Simulation summary

YAl3N4 (space group Cm), Pt on Y's site, an ordered alloy by r²SCAN -> r_min(Pt–N), charge state q = +3 1.89 angstrom, Δr(Pt) from the lattice site, q = +3 0.10 angstrom, r_min(Pt–N), charge state q = +2 1.94 angstrom, Δr(Pt) from the lattice site, q = +2 0.06 angstrom, r_min(Pt–N), charge state q = 0 1.99 angstrom, Δr(Pt) from the lattice site, q = 0 0.42 angstrom